DFT results

Formula  Functional  Remark  Bond dissociation energy D_0 [eV]
gas-phase dissociation TeEtF → TeEt + F  B2GP-PLYP-D3(BJ)//ωB97X-D3(BJ)  not checked against measurements  3.51
the gas-phase dissociation B(iPr)Cl2 → B(iPr)Cl + Cl  ωB97M-V//ωB97X-D3(BJ)  not checked against measurements  5.30
In(PH₃) → In + PH₃ (gas phase)  CCSD(T)//ωB97X-D3(BJ)  not checked against measurements  0.03
gas-phase dissociation Ga(O)Me → GaO + CH3  r²SCAN-D4//ωB97X-D3(BJ)  not checked against measurements  2.73
gas-phase dissociation Ir(MeCp)(C2H4)2 → Ir(MeCp)(C2H4) + C2H4  ωB97M-V//ωB97X-D3(BJ)  not checked against measurements  2.07
cleavage of the InF(OH)–F bond in gas-phase InF₂(OH)  B2GP-PLYP-D3(BJ)//ωB97X-D3(BJ)  not checked against measurements  4.41
the gas-phase dissociation RuCpMe(CO) → RuMe(CO) + Cp  PBE0-D3(BJ)//ωB97X-D3(BJ)  not checked against measurements  3.64
the gas-phase dissociation Ir(EtCp)(CO) → Ir(CO) + EtCp  B2GP-PLYP-D3(BJ)//ωB97X-D3(BJ)  not checked against measurements; a ground state's spin is unsure  3.32